DFT results

Formula & System & Method & Remark & Calculated mean energy of the minority-spin Mn d level in the gap (above the valence band edge) [eV] & Calculated bottom of the minority-spin Mn d level in the gap (above the valence band edge) [eV] & Calculated top of the minority-spin Mn d level in the gap (above the valence band edge) [eV] & Filling of the minority-spin Mn d level in the gap [%] & Share on Mn of the minority-spin Mn d level in the gap [%] \\
\hline
4H-SiC (P63mc) with Mn on 2.78% of the Si sites (1.3×10²¹ cm⁻³) & periodic array of neutral dopants, site beside 4 C (quasi-cubic), at the undoped r2SCAN lattice, site symmetry 3m, no spin-orbit coupling & HSE06 on r2SCAN geometries & not checked against measurements; another form is close in energy, and other methods may prefer it & 3.26 & 3.26 & 3.26 & 0.0 & 38 \\